Computed values

| formula | symmetry | system | method | remark | result |
|---|---|---|---|---|---|
| (010)-oriented In2AlSb3 surface | No. 8 | 5.8 Å thin film | HSE06 | doubtful: it includes the strain energy of another functional's geometry | specific surface energy 0.2 J/m² |
| Y5CuGa4 | P4/mmm | (101) surface, 13.7 Å film | r²SCAN+SOC | - | E_vac − EF 3.6 eV |
| Pd8AuZn2 | No. 71 | zinc-site cadmium (CdZn), 1-in-6 replacement | HSE06 | - | mean density of states in a window of roughly ±0.4 eV centred on EF 0.620 states/eV per atom |
| GdAgSi | No. 189 | - | r2SCAN | - | formation energy from the elements -0.6 eV atom⁻¹ |